{"compound": "CsKS", "space_group": "P4₂/mmc", "system": "in the CsRbS lattice", "method": "r2SCAN meta-GGA", "remark": "without LO-TO splitting", "top zone-centre optical mode [1/cm]": 168}